Computed values

BaSrFeH$_6$ (F-43m, cubic); DFT-PBEsol; unit-cell edge length a: 7.594 Å; density ρ: 4.351 g/cm³; average distance from each atom to its closest neighbor: 1.852 Å